DFT (r2SCAN) run on low-density amorphous structure of InGaZnO₄ at 5.53 grams per cubic centimetre, O atom (bonded to 1 In, 1 Ga and 2 Zn; 3.00 Å from the defect) at interstitial H (charge -1; as a hydroxyl; nearest metals Zn at 2.4 Å, Zn at 2.6 Å, In at 2.8 Å, Zn at 3.2 Å and In at 3.3 Å) (remark: not checked against measurements; a learned potential made the glass; metals trap two of the electrons, and in HSE06 such forms are almost never as stable as charge +1; without the cell's charged background, about 0.2 eV higher per unit of positive charge; with the core hole its sign may differ) finished: initial-state O 1s binding energy relative to the average for oxygen in the defect-free film = 0.00 eV, initial-state oxygen 1s core-electron binding energy minus that of the same atom without the defect = -0.51 eV